{"formula": "CuGaCl₄", "sg": "P4̄3n", "xc": "HSE", "computed direct band gap [eV]": 4.05, "volumetric mass density [g/cm³]": 2.17, "formation energy ΔE_cp relative to the most competing phases [meV atom⁻¹]": -45}